compound  system  functional  remark  O K-edge absorption cross section at the 1st of 2 peaks [Mb]  σ_abs at O K-edge peak 2 of 2 [Mb]
a-InGaZnO (In:Ga:Zn = 3:1:1)  mean spectrum of 8 random O atoms, pristine, quenched model 6, 1 eV broadening, energies calibrated against the measured ZnO peak  r²SCAN with half a core hole  not checked against measurements; a learned potential made the glass  1.12  0.97
InGaZnO4 (amorphous, quench rate = 270 K/ps)  O atom (neighbours Ga at 1.88 Å (which has 4 O), Ga at 2.04 Å (5 O), In at 2.22 Å (6 O), In at 2.49 Å (5 O)), quenched sample #5, defects: none, rearranged to lower energy, broadening: 1 eV, energy calibration: measured ZnO peak  r²SCAN with a full core hole  not checked against measurements; a learned potential made the glass  1.16  0.79